Simulation summary

With LDA, we obtain for a neutral interstitial oxygen atom in ordered Sc<sub>0.8</sub>In<sub>0.2</sub>N (space group R-3m) (30-atom host supercell, chemical potentials taken from the elemental phases) (remark: doubtful: it includes the strain energy of another functional's geometry) a formation energy of -0.78 eV.

Calculations on a neutral vacancy in germanium (Ge) (space group I4<sub>1</sub>/amd) (+1% biaxial (001) strain, 32-atom supercell, elemental reference states) with GFN1-xTB (tight binding) yield a formation energy of 0.98 eV. Experiment gives Ge (Fd-3m) a vacancy formation energy of 192.9 kJ/mol.

With r²SCAN+D3(BJ)-ATM, we obtain for a neutral aluminum antisite on the indium site in ordered Al<sub>0.25</sub>In<sub>0.75</sub>P (space group P-43m) (32-atom host supercell, chemical potentials taken from the elemental phases) a formation energy of -0.66 eV.

With PBEsol, we obtain for a neutral tungsten antisite on the niobium site in NbW<sub>2</sub>Mo<sub>2</sub>C<sub>5</sub> (space group P3m1) (40-atom host supercell, chemical potentials taken from the elemental phases) a formation energy of -0.01 eV.

With r2SCAN, we obtain for a neutral titanium antisite on the zirconium site in ZrTi<sub>2</sub>N<sub>3</sub> (space group I4/mmm) (30-atom host supercell, chemical potentials taken from the elemental phases) a formation energy of -0.14 eV.

With PBE, we obtain for a neutral tin vacancy (site 4 of 4) in ordered Si<sub>0.5</sub>Sn<sub>0.5</sub> (space group P1) (Si-rich limit, 32-atom supercell) (remark: doubtful: it includes the strain energy of another functional's geometry) a formation energy of 0.26 eV.

With PBEsol, we obtain for a neutral phosphorus vacancy (site 3 of 3) in InGa<sub>2</sub>P<sub>3</sub> (space group P2<sub>1</sub>) (24-atom host supercell, chemical potentials taken from the elemental phases) a formation energy of 3.13 eV.

With AM05, we obtain for a neutral ruthenium vacancy in B20 RuGe (Ge-rich limit, 32-atom supercell) (remark: doubtful: it includes the strain energy of another functional's geometry) a formation energy of 0.44 eV.

Calculations on a neutral gallium antisite on the indium site (next to 4 Sb) in ordered In<sub>0.6</sub>Ga<sub>0.4</sub>P<sub>0.6</sub>Sb<sub>0.4</sub> (space group Cm) (30-atom host supercell, chemical potentials taken from the elemental phases) with revPBE (remark: doubtful: it includes the strain energy of another functional's geometry) yield a formation energy of -0.44 eV.

With rev-vdW-DF2, we obtain for a neutral Cu interstitial in WSeTe (space group Cm) (24-atom cell, from the pure elements) (remark: doubtful: it includes the strain energy of another functional's geometry) a formation energy of 1.78 eV.

Calculations on a neutral tin vacancy in ordered Sn<sub>0.125</sub>Ge<sub>0.75</sub>Si<sub>0.125</sub> (space group P3m1) (32-atom host supercell, chemical potentials taken from the elemental phases) with PET-MAD-S 1.6 (machine-learned potential) yield a formation energy of 2.29 eV.

Calculations on a neutral As-on-Ga antisite in GaBAs2 (space group R3m) (28-atom cell, from the pure elements) with PET-OMAD-S (machine-learned potential) yield a formation energy of 1.54 eV.